Calculated properties

Task: estimate the transition-state theory on rev-vdW-DF2//r2SCAN+rVV10 result for the reaction Ru(tmm)(CO)3 → Ru(tmm)(CO)2* + CO* (Ru(tmm)(CO)3 = tricarbonyl(trimethylenemethane)ruthenium) at a full inhibitor layer of 1,2,4-triazole (bound by triazole → C2H2N3* + ½ H2; 5.4 per nm²) on Cu (111), bare (supercell area 1.48 nm², p_gas = 10 Pa) (remark: not checked against measurements; a spectator ligand has slipped on or left its metal; the inhibitors move aside, over an unknown barrier; with estimated vibrations).
Answer: log10 of the net rate per site in s⁻¹ at 150 °C, ignoring competing reactions -24.3, log10 of the net rate per site in s⁻¹ at 250 °C, ignoring competing reactions -19.9 and log10 of the net rate per site in s⁻¹ at 350 °C, ignoring competing reactions -16.8

Task: estimate the transition-state theory on rev-vdW-DF2//r2SCAN+rVV10 result for the reaction HfCp2Me2 → C12H15Hf* + H* (by C-H scission; HfCp2Me2 = bis(cyclopentadienyl)dimethylhafnium) at a full inhibitor layer of 3-hexyne (bound by hexyne → C6H9* + ½ H2; 3.2 per nm²), less one molecule per cell, on Ru (0001), bare (supercell area 1.57 nm², p_gas = 10 Pa) (remark: not checked against measurements; assumes that the H is carried off; with estimated vibrations).
Answer: log10 of the net rate per site in s⁻¹ at 150 °C, ignoring competing reactions -17.2, log10 of the net rate per site in s⁻¹ at 250 °C, ignoring competing reactions -14.6 and log10 of the net rate per site in s⁻¹ at 350 °C, ignoring competing reactions -12.8

Q: What does transition-state theory on r2SCAN+rVV10 give for the reaction Hf(NEtMe)4 → C12H31HfN4* + H* (by C-H scission; Hf(NEtMe)4 = tetrakis(ethylmethylamido)hafnium) on bare TiC(100) (1.21 nm² cell, gas at 10 Pa) (remark: this method missed its lab check on sticking probabilities; crowded by its periodic images; the product can fall back, so it assumes a further step that takes 1 s)?
A: The log10 of the net rate per site in s⁻¹ at 150 °C, ignoring competing reactions is -1.4, the log10 of the net rate per site in s⁻¹ at 250 °C, ignoring competing reactions is -0.8, the log10 of the net rate per site in s⁻¹ at 350 °C, ignoring competing reactions is -2.1 and the log10 of the net rate per site in s⁻¹ at 450 °C, ignoring competing reactions is -4.4.

Q: What does transition-state theory on rev-vdW-DF2//r2SCAN+rVV10 give for the reaction O-[C3H9Si]* + Hf(NO3)4 → O-Hf(NO3)3* + [C3H9Si]NO3 at a full inhibitor layer of (dimethylamino)trimethylsilane (bound by SiMe3(NMe2) + H* → SiC3H9* + C2H7N; 2.5 per nm²), less one molecule per cell, on amorphous HfO2 with 6.7 OH/nm² (supercell area 1.19 nm², p_gas = 10 Pa) (remark: not checked against measurements; one patch of a glass that a learned potential made; with estimated vibrations)?
A: The log10 of the net rate per site in s⁻¹ at 150 °C, ignoring competing reactions is -9.5, the log10 of the net rate per site in s⁻¹ at 250 °C, ignoring competing reactions is -7.4 and the log10 of the net rate per site in s⁻¹ at 350 °C, ignoring competing reactions is -6.9.

Q: What does transition-state theory on optB88-vdW//r2SCAN+rVV10 give for the reaction Ru(EtCp)2 → C14H17Ru* + H* (by C-H scission, and then H2O leaves to the gas; Ru(EtCp)2 = bis(ethylcyclopentadienyl)ruthenium) at a full inhibitor layer of 3-hexyne (bound by hexyne + H* → C6H11*; 2.8 per nm²) on Cu2O(100) with 5.6 bridging OH/nm² (model of native copper oxide) (supercell area 1.43 nm², p_gas = 10 Pa) (remark: not checked against measurements; from a constrained structure, not a true saddle; the highest top is that of the by-product's leaving; with estimated vibrations)?
A: The log10 of the net rate per site in s⁻¹ at 150 °C, ignoring competing reactions is -18.2, the log10 of the net rate per site in s⁻¹ at 250 °C, ignoring competing reactions is -14.8 and the log10 of the net rate per site in s⁻¹ at 350 °C, ignoring competing reactions is -12.5.

Q: What does transition-state theory on optB88-vdW//r2SCAN+rVV10 give for the reaction SiH(NMe2)3 → Si(NMe2)3* + H* (SiH(NMe2)3 = tris(dimethylamino)silane) at a full inhibitor layer of aniline (bound by aniline → C6H6N* + ½ H2; 2.7 per nm²) on W (110), bare (supercell area 1.48 nm², p_gas = 10 Pa) (remark: not checked against measurements; with estimated vibrations)?
A: The log10 of the net rate per site in s⁻¹ at 150 °C, ignoring competing reactions is -14.0, the log10 of the net rate per site in s⁻¹ at 250 °C, ignoring competing reactions is -12.1 and the log10 of the net rate per site in s⁻¹ at 350 °C, ignoring competing reactions is -10.8.

Q: What does transition-state theory on r2SCAN+rVV10 give for the reaction [C7H6O]* + Mo(CO)6 → [C7H6O]Mo(CO)5* + CO at a full inhibitor layer of benzaldehyde (bound by benzaldehyde → benzaldehyde*; 2.2 per nm²), less one molecule per cell, on bare TiN(100) (1.78 nm² cell, gas at 10 Pa) (remark: not checked against measurements; its electronic state is in doubt; with estimated vibrations)?
A: The log10 of the net rate per site in s⁻¹ at 150 °C, ignoring competing reactions is 4.0, the log10 of the net rate per site in s⁻¹ at 250 °C, ignoring competing reactions is 3.6 and the log10 of the net rate per site in s⁻¹ at 350 °C, ignoring competing reactions is 3.0.

Q: What does transition-state theory on rev-vdW-DF2//r2SCAN+rVV10 give for the reaction C4H9S* → C4H8 + SH* at a full inhibitor layer of butanethiol (bound by BuSH → C4H9S* + H*; 5.1 per nm²) on bare C54-phase TiSi2(001) (lateral cell area: 1.57 nm²) (remark: r2SCAN+rVV10 missed its lab check on layers' densities and losses; the loss may only thin the layer; the slab has a lower form; with estimated vibrations)?
A: The log10 of the net rate per site in s⁻¹ at 150 °C, ignoring competing reactions is -4.5, the log10 of the net rate per site in s⁻¹ at 250 °C, ignoring competing reactions is -1.1, the log10 of the net rate per site in s⁻¹ at 350 °C, ignoring competing reactions is 1.3 and the log10 of the net rate per site in s⁻¹ at 450 °C, ignoring competing reactions is 3.0.

Q: What does transition-state theory on optB88-vdW//r2SCAN+rVV10 give for the reaction O-[C6H11]* + Hf(NMe2)4 → O-Hf(NMe2)3* + [C6H11]NMe2 (Hf(NMe2)4 = tetrakis(dimethylamido)hafnium) at a full inhibitor layer of 3-hexyne (bound by hexyne + H* → C6H11*; 2.7 per nm²), less one molecule per cell, on amorphous MoO3 with 4.1 × 10¹⁴ OH/cm² (model of Mo native oxide) (supercell area 1.46 nm², p_gas = 10 Pa) (remark: not checked against measurements; from a constrained structure, not a true saddle; its electronic state is in doubt; one patch of a glass that a learned potential made; with estimated vibrations)?
A: The log10 of the net rate per site in s⁻¹ at 150 °C, ignoring competing reactions is -6.0, the log10 of the net rate per site in s⁻¹ at 250 °C, ignoring competing reactions is -5.0 and the log10 of the net rate per site in s⁻¹ at 350 °C, ignoring competing reactions is -4.8.

Task: estimate the transition-state theory on rev-vdW-DF2//r2SCAN+rVV10 result for the reaction N-H* + Ru(acac)2(CO)2 → N-Ru(acac)(CO)2* + Hacac (Ru(acac)2(CO)2 = bis(acetylacetonato)dicarbonylruthenium) on amorphous Si3N4 with 4.3 NH2 and 4.3 NH per nm² (2.33 nm² cell, gas at 10 Pa) (remark: this method missed its lab check on sticking probabilities; its edge-sharing tetrahedra may be unusually reactive; one patch of a glass that a learned potential made; the saddle may be that of another motion; the slab has a lower form).
Answer: log10 of the net rate per site in s⁻¹ at 150 °C, ignoring competing reactions -9.8, log10 of the net rate per site in s⁻¹ at 250 °C, ignoring competing reactions -8.4, log10 of the net rate per site in s⁻¹ at 350 °C, ignoring competing reactions -7.6 and log10 of the net rate per site in s⁻¹ at 450 °C, ignoring competing reactions -6.9

Q: What does transition-state theory on rev-vdW-DF2//r2SCAN+rVV10 give for the reaction HfCp(NMe2)3 → Hf(C5H5)(NMe2)2* + NMe2* (HfCp(NMe2)3 = (cyclopentadienyl)tris(dimethylamido)hafnium) on Pt (111), bare (supercell area 1.07 nm², p_gas = 10 Pa) (remark: this method missed its lab check on sticking probabilities; crowded by its periodic images; its electronic state is in doubt; other bonds change too; the product can fall back, so it assumes a further step that takes 1 s; the saddle covers only part of the step; the saddle may be that of another motion)?
A: The log10 of the net rate per site in s⁻¹ at 150 °C, ignoring competing reactions is 0.6, the log10 of the net rate per site in s⁻¹ at 250 °C, ignoring competing reactions is 0.7, the log10 of the net rate per site in s⁻¹ at 350 °C, ignoring competing reactions is 0.6 and the log10 of the net rate per site in s⁻¹ at 450 °C, ignoring competing reactions is -1.3.

Task: estimate the transition-state theory on r2SCAN+rVV10 result for the reaction RuO3(OH)* + H2 → RuHO2(OH)2* on disordered RuO2 layer on Ru(0001), with 3.8 OH per nm² (a model of ruthenium's native oxide), carrying the product of O-H* + RuO4 → O-RuO3(OH)* (supercell area 1.57 nm², p_gas = 10 Pa) (remark: not checked against measurements; its electronic state is in doubt; one patch of a glass that a learned potential made; the product can fall back, so it assumes a further step that takes 1 s; the reference surface relaxed to a lower form; the surface rearranged as it relaxed; with estimated vibrations).
Answer: log10 of the net rate per site in s⁻¹ at 150 °C, ignoring competing reactions -9.6, log10 of the net rate per site in s⁻¹ at 250 °C, ignoring competing reactions -8.2, log10 of the net rate per site in s⁻¹ at 350 °C, ignoring competing reactions -8.4 and log10 of the net rate per site in s⁻¹ at 450 °C, ignoring competing reactions -8.7

Task: estimate the transition-state theory on HSE06-D3(BJ)//r2SCAN+rVV10 result for the reaction Ge-H* + Hf(NMe2)4 → Ge-Hf(NMe2)3* + HNMe2 (Hf(NMe2)4 = tetrakis(dimethylamido)hafnium) on Si0.5Ge0.5(100) whose mixed Si-Ge dimers bear OH on Si and H on Ge, on alternating sides of the row (supercell area 1.22 nm², p_gas = 10 Pa) (remark: r2SCAN+rVV10 missed its lab check on sticking probabilities; one random arrangement of the alloy; with estimated vibrations).
Answer: log10 of the net rate per site in s⁻¹ at 150 °C, ignoring competing reactions -1.4, log10 of the net rate per site in s⁻¹ at 250 °C, ignoring competing reactions -2.4, log10 of the net rate per site in s⁻¹ at 350 °C, ignoring competing reactions -3.0 and log10 of the net rate per site in s⁻¹ at 450 °C, ignoring competing reactions -3.5

Q: What does transition-state theory on optB88-vdW//r2SCAN+rVV10 give for the reaction AlCl3 → AlCl* + Cl* + Cl* at a full inhibitor layer of (dimethylamino)trimethylsilane (bound by SiMe3(NMe2) → SiC5H14N* + ½ H2; 2.0 per nm²), less one molecule per cell, on Mo (110), bare (supercell area 1.54 nm², p_gas = 10 Pa) (remark: not checked against measurements; an upper limit; with estimated vibrations)?
A: The log10 of the net rate per site in s⁻¹ at 150 °C, ignoring competing reactions is 4.3, the log10 of the net rate per site in s⁻¹ at 250 °C, ignoring competing reactions is 4.3 and the log10 of the net rate per site in s⁻¹ at 350 °C, ignoring competing reactions is 4.3.

Task: estimate the transition-state theory on r2SCAN+rVV10 result for the reaction [C4H9O3P]H* + Hf(NMe2)4 → [C4H9O3P]Hf(NMe2)3* + HNMe2 (Hf(NMe2)4 = tetrakis(dimethylamido)hafnium) at a full inhibitor layer of butylphosphonic acid (bound by BuPO3H2 → PC4H10O3* + ½ H2; 5.4 per nm²) on bare Co(0001) (1.47 nm² cell, gas at 10 Pa) (remark: not checked against measurements; a structure isn't fully relaxed; from a constrained structure, not a true saddle; the final products' energy is unknown; with estimated vibrations).
Answer: log10 of the net rate per site in s⁻¹ at 150 °C, ignoring competing reactions -45.7, log10 of the net rate per site in s⁻¹ at 250 °C, ignoring competing reactions -38.0 and log10 of the net rate per site in s⁻¹ at 350 °C, ignoring competing reactions -32.7

Task: estimate the transition-state theory on HSE06-D3(BJ)//r2SCAN+rVV10 result for the reaction Ru(C6H6)(chd·H)* + H2 → RuH(C6H6)* + chd·H2 on amorphous WO3 with 4.1 OH per nm² (a model of tungsten's native oxide), carrying the product of O-H* + Ru(C6H6)(chd) → O-Ru(C6H6)(chd·H)* (supercell area 1.46 nm², p_gas = 10 Pa) (remark: not checked against measurements; a lower path may exist; one patch of a glass that a learned potential made; other bonds change too; with estimated vibrations).
Answer: log10 of the net rate per site in s⁻¹ at 150 °C, ignoring competing reactions -0.9, log10 of the net rate per site in s⁻¹ at 250 °C, ignoring competing reactions 0.1, log10 of the net rate per site in s⁻¹ at 350 °C, ignoring competing reactions 0.8 and log10 of the net rate per site in s⁻¹ at 450 °C, ignoring competing reactions 1.4

Task: estimate the transition-state theory on ωB97M-V//r2SCAN+rVV10 result for the reaction [C6H5O]* + HfCl4 → Cl* + [C6H5O]HfCl3 at a full inhibitor layer of phenol (bound by phenol + OH* → C6H5O* + H2O; 4.1 per nm²), less one molecule per cell, on amorphous SiO2 with 4.1 OH/nm² (supercell area 1.45 nm², p_gas = 10 Pa) (remark: not checked against measurements; an unconfirmed saddle; one patch of a glass that a learned potential made; the slab has a lower form; with estimated vibrations).
Answer: log10 of the net rate per site in s⁻¹ at 150 °C, ignoring competing reactions -8.1, log10 of the net rate per site in s⁻¹ at 250 °C, ignoring competing reactions -6.8 and log10 of the net rate per site in s⁻¹ at 350 °C, ignoring competing reactions -5.9

Q: What does transition-state theory on rev-vdW-DF2//r2SCAN+rVV10 give for the reaction Hf(NO3)4 → Hf(NO3)3* + NO3* on native cobalt oxide, modelled as wurtzite CoO(0001) with 5.7 bridging OH/nm² (supercell area 1.40 nm², p_gas = 10 Pa) (remark: this method missed its lab check on sticking probabilities; a lower path may exist; includes a rearrangement of the surface; the adsorbed molecule has a nearly broken bond; the product can fall back, so it assumes a further step that takes 1 s; this method nearly closes the oxide's gap)?
A: The log10 of the net rate per site in s⁻¹ at 150 °C, ignoring competing reactions is 1.5, the log10 of the net rate per site in s⁻¹ at 250 °C, ignoring competing reactions is 2.6, the log10 of the net rate per site in s⁻¹ at 350 °C, ignoring competing reactions is 2.2 and the log10 of the net rate per site in s⁻¹ at 450 °C, ignoring competing reactions is 1.9.

Q: What does transition-state theory on r2SCAN+rVV10 give for the reaction Ta(NMe2)5 → Ta(NMe2)4* + NMe2* (Ta(NMe2)5 = pentakis(dimethylamido)tantalum) at a full inhibitor layer of acetic acid (bound by AcOH → C2H3O2* + ½ H2; 5.2 per nm²), less one molecule per cell, on distorted bare cubic TaN(100) surface (supercell area 1.54 nm², p_gas = 10 Pa) (remark: not checked against measurements; a product has no bond to the surface, and might desorb; from a constrained structure, not a true saddle; its electronic state is in doubt; the ideal slab's distortion is peculiar to this cell; the product can fall back, so it assumes a further step that takes 1 s; with estimated vibrations)?
A: The log10 of the net rate per site in s⁻¹ at 150 °C, ignoring competing reactions is -11.4, the log10 of the net rate per site in s⁻¹ at 250 °C, ignoring competing reactions is -10.4 and the log10 of the net rate per site in s⁻¹ at 350 °C, ignoring competing reactions is -10.9.

Task: estimate the transition-state theory on optB88-vdW//r2SCAN+rVV10 result for the reaction O-H* + Ru(PhEt)(Et-chd) → O-Ru(PhEt)(Et-chd·H)* (Ru(PhEt)(Et-chd) = (1-ethyl-1,4-cyclohexadiene)(ethylbenzene)ruthenium) on amorphous Si2N2O with surface coverages of 1.7 nm⁻² for NH2, 3.4 nm⁻² for OH and 3.4 nm⁻² for NH (supercell area 1.18 nm², p_gas = 10 Pa) (remark: r2SCAN+rVV10 missed its lab check on sticking probabilities; a lower path may exist; its edge-sharing tetrahedra may be unusually reactive; one patch of a glass that a learned potential made; the product can fall back, so it assumes a further step that takes 1 s; the slab has a lower form).
Answer: log10 of the net rate per site in s⁻¹ at 150 °C, ignoring competing reactions -9.8, log10 of the net rate per site in s⁻¹ at 250 °C, ignoring competing reactions -11.0, log10 of the net rate per site in s⁻¹ at 350 °C, ignoring competing reactions -11.9 and log10 of the net rate per site in s⁻¹ at 450 °C, ignoring competing reactions -12.4

Task: estimate the transition-state theory on optB88-vdW//r2SCAN+rVV10 result for the reaction C2H5O* + H2O → EtOH + OH* at a full inhibitor layer of ethanol (bound by EtOH + OH* → C2H5O* + H2O; 4.5 per nm²) on m-ZrO2(-111) hydroxylated with 4.5 bridging OH nm⁻² (supercell area 1.33 nm², p_gas = 10 Pa) (remark: r2SCAN+rVV10 missed its lab check on layers' densities and losses; a lower path may exist; other bonds change too).
Answer: log10 of the net rate per site in s⁻¹ at 150 °C, ignoring competing reactions 0.8, log10 of the net rate per site in s⁻¹ at 250 °C, ignoring competing reactions 2.3, log10 of the net rate per site in s⁻¹ at 350 °C, ignoring competing reactions 2.6 and log10 of the net rate per site in s⁻¹ at 450 °C, ignoring competing reactions 2.5

Q: What does transition-state theory on rev-vdW-DF2//r2SCAN+rVV10 give for the reaction O-H* + SiHCl3 → O-SiHCl2* + HCl on amorphous Al2O3 with 7.2 OH/nm² (supercell area 1.11 nm², p_gas = 10 Pa) (remark: this method missed its lab check on sticking probabilities; a lower path may exist; an adduct forms first, over the path's highest saddle; includes a surface proton's move; one patch of a glass that a learned potential made; other bonds change too; the slab has a lower form)?
A: The log10 of the net rate per site in s⁻¹ at 150 °C, ignoring competing reactions is 2.4, the log10 of the net rate per site in s⁻¹ at 250 °C, ignoring competing reactions is 1.9, the log10 of the net rate per site in s⁻¹ at 350 °C, ignoring competing reactions is 1.6 and the log10 of the net rate per site in s⁻¹ at 450 °C, ignoring competing reactions is 1.4.